Simulation summary

Crystal  Theory  Shortest adatom–Ag bond length at the global-minimum site [angstrom]  Δz from the clean surface's topmost atom, at the most stable binding site [angstrom]  q_Bader at the most stable adsorption site [e]  Adatom spin moment magnitude (Hirshfeld) at the preferred adsorption site [Bohr magnetons]
isolated Mn adatom on Ag(100)  r2SCAN+rVV10  2.70  1.73  0.57  4.98